Simulation summary

ordered Hf<sub>0.25</sub>Zr<sub>0.5</sub>Ti<sub>0.25</sub>Si in No. 6, neutral Ti vacancy, 32-atom cell by r²SCAN => mean density of states in a window of roughly ±0.4 eV centred on E<sub>F</sub> 0.377 states/eV per atom